First-principles data

adsorbate-free Ta(110), surface Ta atom (bonded to 10 Ta, and to Si of the adsorbate; level with the adsorbate-free surface's top heavy atom) beside the adsorbed product of the step SiH2Cl2 → SiH2Cl* + Cl*, coverage 0.81 × 10¹⁴ cm⁻²
functional: r²SCAN on r²SCAN+rVV10 geometries
remark: the product may have lower forms
ground-state QTAIM charge of Ta: 0.09 e
Bader charge of Ta with the core hole (hole charge included): -0.65 e

bare TiN(100), one impact of a neutral 35 eV Ar atom, incident along the normal, aimed at a point 0.1 Å from the highest atom, which is N, on a line that passes 0.10 Å from N at the top and 0.10 Å from Ti 2.2 Å below the top, slab at 0 K
functional: r²SCAN molecular dynamics
remark: one trajectory, not a mean
residual kinetic energy of the retained atoms when the run ends at 230 fs: 9.43 eV
ΔPE at the last time step (230 fs): 10.36 eV
energy dissipated by the damping representing the surrounding solid by the end of the 230 fs run: 7.89 eV

H-terminated Si(100)-(2×1) (one H per dimer atom), band of the Si-N stretch of N bonded to two C and Si (mixed with the N-C stretch of CH3 bonded to N; N-C stretch of CH2 bonded to C and N; one mode per cell) at the reacting site after the step Si-H* + Hf(NEtMe)4 → Si-NEtMe* + HfH(NEtMe)3, cell area 1.2 nm²
functional: r²SCAN+rVV10
remark: the product may have lower forms
band position (harmonic approximation): 686 cm^-1
ν̃_harm with H replaced by ²H: 623 cm^-1

4H-SiC, vanadium-for-silicon substitution next to a phosphorus-for-silicon substitution, 4H polytype, charge +1, spin 1/2, on the quasi-cubic site of Si and the quasi-cubic site of Si, about C1 symmetry, nucleus: C with 3 Si at 1.87 to 1.88 Å and 1 V at 1.98 Å, 1.98 Å from the atom with the most spin
functional: DD-PBE0 on HSE06 geometries
isotropic HFCC for ¹³C: -17.7 MHz
dipolar ¹³C hyperfine coupling constant T (A∥ = a<sub>iso</sub> + 2T): 0.88 MHz
N↑ − N↓ in the atom's Voronoi cell: -0.008 electrons

wurtzite GaN (P6<sub>3</sub>mc, no. 186), interstitial beryllium atom next to an iron-for-gallium substitution (Be<sub>i</sub>–Fe<sub>Ga</sub>), charge +1, spin 2, about Cs symmetry, nucleus: Be with 3 N at 1.65 to 1.77 Å, 1 Fe at 2.24 Å and 4 Ga at 2.27 to 2.61 Å, part of the defect, 2.24 Å from the atom with the most spin
functional: PBEsol on HSE06 geometries
⁹Be isotropic hyperfine interaction constant a: 0.48 MHz
axial component b of the beryllium-9 hyperfine tensor (A∥ = A<sub>iso</sub> + 2b): -0.74 MHz
⁹Be nuclear quadrupolar coupling constant C<sub>Q</sub>: 1.63 MHz
N↑ − N↓ in the atom's Voronoi cell: -0.004 electrons

F-decorated V_N near the interface between Si<sub>3</sub>N<sub>4</sub> and the polar GaN surfaces, a-Si<sub>3</sub>N<sub>4</sub>/GaN(0001) Ga-face, interface 1, 5.1 Å into the a-Si<sub>3</sub>N<sub>4</sub>
functional: r²SCAN
remark: one site in one model; includes a wider rearrangement of the stack; its rebonding leaves an atom further out short of a bond; not checked against measurements
E<sub>B</sub> for F relative to F_i 4.7 Å into a-Si<sub>3</sub>N<sub>4</sub> (E<sub>F</sub> at GaN VBM, E<sub>B</sub> > 0 bound): 2.45 eV

amorphous mixed oxide of indium, gallium and zinc in the atomic proportions 2:1:1, Ga atom (bonded to 4 O at 1.81 to 1.89 Å), pristine, quenched model 8
functional: LAK on r²SCAN geometries
remark: such values missed their lab check; a learned potential made the glass
⁷¹Ga quadrupolar coupling constant C_Q: -25.6 MHz

α-cristobalite SiO2(101) with 4.9 F per nm², surface F atom (bonded to Si, and to Zr of the adsorbate; 0.5 Å below the adsorbate-free surface's top heavy atom) beside intact adsorbed Zr(NMe2)4, coverage 0.61 per nm²
functional: r²SCAN on r²SCAN+rVV10 geometries
remark: at best metastable, as a reacted form is lower
ground-state QTAIM charge of F: -0.85 e
Bader charge of F with the core hole (hole charge included): -0.07 e